First-principles data

formula	space group	method	remark	formation energy [eV per atom]
ordered CaAl$_{1.5}$Ga$_{0.5}$Te$_{4}$	Pm, no. 6	PBEsol+D3	doubtful: it includes the strain energy of another functional's geometry	-0.71
Na$_{3}$SeF	Pm$\bar{3}$m, no. 221	DFT-HSE06	-	-1.81